Computed values

| formula | space group | functional | average DOS within approximately ±0.2 eV of the Fermi level [states/eV per atom] | energy per atom referenced to the P21/c structure [meV/atom] |
|---|---|---|---|---|
| safflorite (CoAs₂) | Pnnm | PBEsol | 0.315 | 24.30 |